Q: What does evGW0@r²SCAN give for BiNS₂F₆ (space group Cmmm) (+2.25% shear deformation between [100] and [010])?
A: The calculated bandgap is 5.59 eV.

Q: What does r²SCAN+rVV10 give for SbBSe (space group R-3m)?
A: The cell volume per atom is 19.1 Å³ per atom.